DFT results

Formula & Space group & System & Theory & Remark & Result \\
\hline
SnCd₂O₄ & Pbam, no. 55 & Re at the Sn position, substitution level 1/4 & mTASK & - & net magnetic moment of the simulation cell (spin only) 3 μB \\
Cd2InAl3O8 & #8 & Au_Cd (site 2 of 2), 1 of 4 replaced & WC & - & net magnetic moment of the simulation cell (spin only) 1 μB; maximum local spin moment 0.257 μB \\
K2PbO2 & #2 & F_O (site 1 of 4), 1 of 16 replaced & PBEsol & - & net magnetic moment of the simulation cell (spin only) 1 μB \\
Ba3Mg2Cu2Sb4 & #164 & Sn_Sb (4-fold site), 1 of 16 replaced & HSE06 & doubtful & net magnetic moment of the simulation cell (spin only) 0.000 μB; maximum local spin moment 0.000 μB \\
Mg3CdZn4S8 & #8 & Sb_Mg (site 2 of 3), 1 of 6 replaced & LDA & doubtful & net magnetic moment of the simulation cell (spin only) 0.106 μB; maximum local spin moment 0.056 μB \\
Ba2V3O9 & #4 & La_Ba (10-fold site), 1 of 4 replaced & r2SCAN+rVV10 & - & net magnetic moment of the simulation cell (spin only) 3 μB; maximum local spin moment 1.250 μB \\
Ga6AlAs7 & #146 & V_Ga^{0} (site 2 of 2), simulation box of 42 atoms & r2SCAN+rVV10 & doubtful & net magnetic moment of the simulation cell (spin only) 0.000 μB; maximum local spin moment 0.000 μB \\
Mg2HgSe3 & #9 & Tl_Hg, 1 of 6 replaced & PBEsol+D3 & doubtful & net magnetic moment of the simulation cell (spin only) 0.500 μB; maximum local spin moment 0.107 μB \\
Fr2LiInCl6 & #225 & V_Cl^{0}, simulation box of 30 atoms & PBEsol & - & net magnetic moment of the simulation cell (spin only) 1 μB; maximum local spin moment 0.272 μB \\
Ag2In2S3Te & #5 & As_S (site 2 of 2), 1 of 12 replaced & PBEsol & doubtful: the moment doesn't fit the electron count, so bands are partly filled on this k-mesh & net magnetic moment of the simulation cell (spin only) 0.888 μB; maximum local spin moment 0.211 μB \\
AgMnInTe3 & #1 & I_Te (next to 1 Ag, 1 In and 2 Mn), 1 of 18 replaced & r2SCAN & - & net magnetic moment of the simulation cell (spin only) 0.904 μB; maximum local spin moment 4.485 μB \\
Ruddlesden–Popper Sr3Ti2O7 & I4/mmm & P substituting for O (site 1 of 3), 1 in 28 & r2SCAN & - & net magnetic moment of the simulation cell (spin only) 1 μB; maximum local spin moment 0.448 μB \\
YUO4 & #141 & Pa_U, 1 of 4 replaced & r2SCAN & - & net magnetic moment of the simulation cell (spin only) 3 μB; maximum local spin moment 0.893 μB \\
pyrite-type PtN2 & - & Ni_N, 1 of 16 replaced & DD-r2SCANH & - & net magnetic moment of the simulation cell (spin only) 1 μB; maximum local spin moment 0.644 μB \\
tetragonal Zn2TiO4 & - & Cu_Zn (6-fold site), 1 of 8 replaced & LDA & - & net magnetic moment of the simulation cell (spin only) 1 μB; maximum local spin moment 0.542 μB \\
CaV2O5 & #11 & Ir_Ca, 1 of 4 replaced & OFR2 & - & net magnetic moment of the simulation cell (spin only) 1 μB; maximum local spin moment 0.962 μB \\
Al7P2As3Sb2 & #160 & Si_P (site 2 of 2), 1 of 8 replaced & vdW-DF-cx & doubtful: the moment doesn't fit the electron count, so bands are partly filled on this k-mesh & net magnetic moment of the simulation cell (spin only) 0.557 μB; maximum local spin moment 0.040 μB \\
bixbyite In2O3 & Ia-3 & Cr substituting for In (site 1 of 2), 1 in 16 & TM & - & net magnetic moment of the simulation cell (spin only) 3 μB; maximum local spin moment 2.818 μB \\
ScCo & Pm-3m & Ti substituting for Sc, 1 in 16 & r2SCAN+rVV10 & doubtful: the moment doesn't fit the electron count, so bands are partly filled on this k-mesh & net magnetic moment of the simulation cell (spin only) 4.111 μB; maximum local spin moment 1.052 μB \\
LiBa2ReN4 & #11 & W_Re, W doping level: 12.5% & mTASK & - & net magnetic moment of the simulation cell (spin only) 1 μB; maximum local spin moment 0.540 μB \\
orthorhombic Cu2ZnSiSe4 & - & Ni_Si, 1 of 4 replaced & r2SCAN & doubtful: the moment doesn't fit the electron count, so bands are partly filled on this k-mesh & net magnetic moment of the simulation cell (spin only) 2.178 μB; maximum local spin moment 1.254 μB \\
GaAl5P4As2 & Cm & neutral Ga-on-As antisite (next to 2 Al and 2 Ga), 36-atom cell & r2SCAN & doubtful: the moment doesn't fit the electron count, so bands are partly filled on this k-mesh & net magnetic moment of the simulation cell (spin only) 0.998 μB; maximum local spin moment 0.190 μB \\
Ga3Al5P4As4 & #160 & V_Al^{0} (site 3 of 5), simulation box of 48 atoms & PBEsol & doubtful: the moment doesn't fit the electron count, so bands are partly filled on this k-mesh & net magnetic moment of the simulation cell (spin only) 1.358 μB; maximum local spin moment 0.198 μB \\
CaGa4O7 & C2/c & Zn substituting for Ga (site 2 of 2), 1 in 8 & PBEsol & - & net magnetic moment of the simulation cell (spin only) 1 μB; maximum local spin moment 0.213 μB \\
OsHCl6 & #12 & Ir_Os, 1 of 4 replaced & LDA & - & net magnetic moment of the simulation cell (spin only) 1 μB; maximum local spin moment 1.488 μB \\
CaMg6ZnO8 & #123 & V_Mg^{0} (site 3 of 3), simulation box of 32 atoms & PBEsol & doubtful: the moment doesn't fit the electron count, so bands are partly filled on this k-mesh & net magnetic moment of the simulation cell (spin only) 1.778 μB; maximum local spin moment 0.160 μB \\
AlN & F-43m & Hf substituting for Al, 3.7% Hf & TASK & doubtful & net magnetic moment of the simulation cell (spin only) 0.318 μB; maximum local spin moment 0.066 μB \\
Sc4In2AlN7 & #8 & V_In^{0} (site 2 of 2), simulation box of 42 atoms & r2SCAN & doubtful: the moment doesn't fit the electron count, so bands are partly filled on this k-mesh & net magnetic moment of the simulation cell (spin only) 2.296 μB; maximum local spin moment 0.467 μB \\
B-Ta2O5 & C2/c & Se substituting for Ta, 1 in 12 & TASK & - & net magnetic moment of the simulation cell (spin only) 1.002 μB; maximum local spin moment 0.208 μB \\
VCl2I & #38 & I_i^{0}, simulation box of 32 atoms & HISS & - & net magnetic moment of the simulation cell (spin only) 15 μB; maximum local spin moment 1.875 μB \\
Ba2SrTeO6 & #148 & Na_Ba, 1 of 8 replaced & TM & - & net magnetic moment of the simulation cell (spin only) 1 μB; maximum local spin moment 0.047 μB \\
MgSc2MoO6 & #146 & Sb_Mg, 1 of 4 replaced & r2SCAN+D3(BJ)-ATM & - & net magnetic moment of the simulation cell (spin only) 9 μB; maximum local spin moment 1.710 μB \\